{"compound": "2 F added to a regular As-As bond near the interface of Al2O3 on the As-terminated (001) face of In0.5Ga0.5As", "system": "1.2 Å inside In0.5Ga0.5As from interface 2, where its bottom As-terminated (001) surface meets Al2O3", "method": "r2SCAN", "remark": "one site in one model; a lower state of another sort isn't counted; the passivant doesn't stay bonded at the defect; includes a wider rearrangement of the stack; not checked against measurements", "binding energy (positive if bound) relative to 2 separate atoms of interstitial F 8.6 Å into the In0.5Ga0.5As (Fermi level at the VBM of In0.5Ga0.5As) [eV]": 3.08, "binding energy (positive if bound) relative to 2 separate atoms of interstitial F 8.6 Å into the In0.5Ga0.5As (Fermi level at mid-gap of In0.5Ga0.5As) [eV]": 2.98, "binding energy (positive if bound) relative to 2 separate atoms of interstitial F 8.6 Å into the In0.5Ga0.5As (Fermi level at the CBM of In0.5Ga0.5As) [eV]": 2.93}